First-principles data

transition-state theory on RPBE-D3(0) on r²SCAN+rVV10 geometries gives one H atom on free-standing graphene with a divacancy rebuilt as three pentagons and three heptagons (remark: not checked against measurements; bonds of the sheet break open; rough, by a factor of ten or more; no tunnelling) a log10 of the rate constant in s⁻¹ for crossing the barrier through the sheet from the landing site at 25 °C of -33.7 and a log10 of the rate constant in s⁻¹ for crossing the barrier through the sheet from the landing site at 400 °C of -7.5.
rev-vdW-DF2 predicts that the band of the Hf-Cl stretch of Cl bonded to Hf (the higher in wavenumber of 2 such; one mode per cell) at the reacting site after the step N-H* + HfCl4 → N-HfCl3* + HCl on aminated monoclinic HfO₂(001) with surface densities of 3.8 bridging NH₂/nm² and 3.8 bridging OH/nm² (1.1 nm² per periodic cell) (remark: the product may have lower forms) has an average length of the stretching bonds of 2.353 Å.
r²SCAN molecular dynamics gives one impact of a neutral 50 eV Ar atom on bare Si(100), with buckled dimers (p(2×2)) (incident at 30° from the normal, on a line that passes 0.69 Å from Si at the top and 1.27 Å from Si 1.4 Å below the top, slab at 0 K) (remark: not checked against measurements; not converged with the k-mesh; one trajectory, not a mean) a number of the slab's original bonds that stay broken between surviving atoms after relaxing of 18 and a number of bonds newly made in the slab between the atoms left, after relaxation of 23.
DFT (r2SCAN) predicts that an O atom (neighbours Ga at 1.85 Å (which has 4 O), Ga at 1.94 Å (4 O), Ga at 2.00 Å (5 O), Zn at 2.13 Å (4 O); 3.28 Å from the defect) at an O vacancy (charge +2; the missing O was bonded to 2 Ga and 1 Zn; nearest metals Ga at 2.7 Å, Ga at 3.2 Å, Ga at 3.3 Å, Zn at 3.4 Å and Ga at 3.5 Å) in a-GaZnO (Ga:Zn = 1:1) (remark: such values missed their lab check; a learned potential made the glass; includes a lasting rearrangement of the glass; the sign means little, as η is near 1) has an electric quadrupole coupling constant C_Q of the O-17 nucleus of 2.08 MHz and an electric field gradient asymmetry parameter of 0.84.
DFT (r2SCAN) gives Zn at the Σ11 (113)[11̄0] STGB in fcc Al (substitutional (Al replaced), solute loading 2.52 atoms per nm²) a shortest Zn-Al contact of 2.64 Å and an additional expansion perpendicular to the boundary plane vs. the clean boundary of -0.01 Å.
transition-state theory on RPBE predicts that a single S atom adsorbed on Mo(211) (remark: the same calculation in r2SCAN+rVV10 missed its lab check on barriers; the prefactor is assumed, and may be tenfold off) has an adatom hop rate per path along the second-easiest diffusion direction at 25 °C of 5.3e+06 s⁻¹, an adatom hop rate per path along the second-easiest diffusion direction at 100 °C of 1.1e+08 s⁻¹, an adatom hop rate per path along the second-easiest diffusion direction at 250 °C of 3.8e+09 s⁻¹ and an adatom hop rate per path along the second-easiest diffusion direction at 400 °C of 2.9e+10 s⁻¹.
r²SCAN+rVV10 gives a missing Se atom near the interface between an amorphous Al₂O₃ overlayer and monolayer WSe₂ (1.5 Å into the monolayer WSe2 from interface 2, at a site bonded to 3 W, Fermi level at the VBM of monolayer WSe2, against trigonal Se) (remark: one site in one model; not converged with the cell's size; not checked against measurements) a formation energy (q = -2) of 5.64 eV.
RPBE ΔSCF on r²SCAN+rVV10 geometries predicts that a surface Rh atom (bonded to 9 Rh, and to Ga of the adsorbate; level with the adsorbate-free surface's top heavy atom; one of 2 alike) beside reacted GaCl3 (split into ClGa (on Rh) and 2 × Cl (on Rh)) on bare Rh(111) (coverage 1.01 per nm²) (remark: its lab check passed, but had no case like this; other products may be lower) has a Rh 3d5/2 core-level binding energy (CLBE, Fermi-level reference, aligned to one measured peak) of 306.78 eV and a ΔBE(Rh 3d5/2) vs. the substrate peak of -0.44 eV.
DFT (r2SCAN) gives As-substituted InGaZnO₄ (R3m, 11.1% of the Zn sublattice, 1.4×10²¹ cm⁻³) (crystal with distinct Ga and Zn layers, neutral supercell doping, frozen undoped r2SCAN lattice, site point group 1, scalar-relativistic (no SOC)) (remark: not checked against measurements; another form is close in energy, and other methods may prefer it) an impurity potential seen by electrons 1.51 eV from E_C at a crystal momentum transfer of 0.73 Å⁻¹ (rms matrix element × V_cell) of 89 eV Å³.
r²SCAN-D4/SMD//B3LYP-D4 gives solution-phase oxidation of the Ge-Ge linkage of Ge(GeH₃)(SiH₃)(OH)-GeH₃ (a molecular cluster representing SiGe) by CH3C(O)OOH in water (3 additional explicit water molecules, 1 M etchant, single-step oxidation) (remark: this method missed its lab check; the change with temperature is unreliable; another saddle is lower in this method; ωB97M-V's barriers for Ge and SiGe are far above those from measured etch rates) a log10 of the Eyring rate constant per bond (s⁻¹) at 80 °C and 1 M etchant of -0.5.
HSE06+D3(BJ) predicts that an S vacancy with added H near the interface of amorphous SiO2 on monolayer MoS2 (1.5 Å into the monolayer MoS2 from interface 1) (remark: one site in one model; one charge is only metastable; this method missed its lab check) has a defect level (-1/-2) above the valence band edge of monolayer MoS₂ of 2.49 eV.
r²SCAN+rVV10 gives the band of the bend of CH bonded to two C and Hf (mixed with the C-C stretch of CH bonded to two C and Hf; the 2nd highest in wavenumber of 5 such; 3 modes per cell) at the reacting site after the step N-H* + Hf(MeCp)2Me(OMe) → N-Hf(MeCp)2(OMe)* + CH4 on β-Si₃N₄(0001) with NH₂ and NH coverages of 6.0 and 6.0 nm⁻² (1.5 nm² per periodic cell) (remark: the product may have lower forms) a proportion of the band due to the named motion of 68 %.
r²SCAN+rVV10 on rescaled r²SCAN geometries predicts that a Cl interstitial in trigonal Nb₂N [P3̄1m] (lowest-energy site, Cl referenced to gas-phase Cl₂) (remark: not checked against measurements; the lowest interstitial has a host atom off its site, which may take a high barrier to reach; in the undisturbed crystal it would dissolve less, bind to vacancies more strongly and perhaps move faster) has a solution energy E_sol excluding zero-point energy of 3.50 eV and a solution energy including r2SCAN zero-point energy of 3.54 eV.
DFT (r2SCAN) gives In2O3 (Ia-3) with Cl on 1.04% of the O sites (4.8×10²⁰ cm⁻³) (periodic array of neutral dopants, at the undoped r2SCAN lattice) (remark: not checked against measurements) a mean stress-free linear lattice strain of 0.274 %, a doping-induced linear strain coefficient β (ε = βN) of 5.75 Å3 and a calculated strain-only band gap change ΔE_g on doping of -0.047 eV.
CCSD(T)//ωB97X-D3(BJ) predicts that the gas-phase dissociative ionization e⁻ + P(CF3)2 → P(CF3) + CF3⁺ + 2 e⁻ (remark: not checked against measurements) has a thermochemical threshold E_th(0 K) of 11.78 eV.
RPBE predicts that an O dangling bond (backed by one Si) near the interface of SiO2 on Si(111) (model 2) (0.7 Å into the amorphous SiO2 from interface 2, total charge 0, reaction: O-H → bare O + H in a nearby bond) (remark: one path at one site in one model; not checked against measurements) has an E_a (forward) of 2.62 eV, an activation energy of the reverse reaction of 0.66 eV and a ΔE = E_final − E_initial of 1.96 eV.